Simulation summary

a photodiode's simulation (drift-diffusion, with HSE06's gap and AMSET on r2SCAN's bands) predicts that RbPbI3 (Pnma, no. 62) has a bandwidth-efficiency product of 0.00 GHz and a quantum efficiency at 670 nm of 0.00 %.
a photodiode's simulation (drift-diffusion, with HSE06's gap and carriers and r2SCAN's spectrum) predicts that stannite Cu2ZnGeS4 (I-42m, no. 121) has a bandwidth-efficiency product of 0.00 GHz and a quantum efficiency at 980 nm of 0.00 %.
a photodiode's simulation (drift-diffusion, with HSE06's gap and AMSET on r2SCAN's bands) predicts that double perovskite La2MgSnO6 has a bandwidth-efficiency product of 0.00 GHz and a quantum efficiency at 213 nm of 0.00 %.
a photodiode's simulation (drift-diffusion, with HSE06's gap and AMSET on r2SCAN's bands) gives arsenopyrite-type RuAsS a bandwidth-efficiency product of 0.00 GHz and a quantum efficiency at 670 nm of 0.00 %.
a photodiode's simulation (drift-diffusion, with HSE06's gap and AMSET on r2SCAN's bands) gives tetragonal BaWO4 a bandwidth-efficiency product of 0.00 GHz and a quantum efficiency at 248 nm of 0.00 %.
a photodiode's simulation (drift-diffusion, with HSE06's gap and carriers and r2SCAN's spectrum) gives MgGeAs2 (I-42d, no. 122) a bandwidth-efficiency product of 0.00 GHz and a quantum efficiency at 940 nm of 0.00 %.
a photodiode's simulation (drift-diffusion, with HSE06's gap and carriers and r2SCAN+rVV10's spectrum) gives ZnIn2SeS3 (P2/m) a bandwidth-efficiency product of 0.00 GHz and a quantum efficiency at 980 nm of 0.00 %.
a photodiode's simulation (drift-diffusion, with HSE06's gap and carriers and r2SCAN's spectrum) predicts that chalcopyrite MgSiAs2 (I-42d) has a bandwidth-efficiency product of 0.00 GHz.
a photodiode's simulation (drift-diffusion, with HSE06's gap and AMSET on r2SCAN's bands) gives GaS (R-3m, no. 166) a bandwidth-efficiency product of 0.00 GHz.
a photodiode's simulation (drift-diffusion, with HSE06's gap and AMSET on r2SCAN's bands) predicts that AsS2 (P2_1, no. 4) has a bandwidth-efficiency product of 0.00 GHz and a quantum efficiency at 670 nm of 0.00 %.
a photodiode's simulation (drift-diffusion, with HSE06's gap and AMSET on r2SCAN's bands) gives pyrite PtN2 a bandwidth-efficiency product of 0.00 GHz and a quantum efficiency at 530 nm of 0.00 %.
a photodiode's simulation (drift-diffusion, with HSE06's gap and AMSET on r2SCAN's bands) gives Ba2Sr5B4S13 (C2/c, no. 15) a bandwidth-efficiency product of 0.00 GHz and a quantum efficiency at 355 nm of 0.00 %.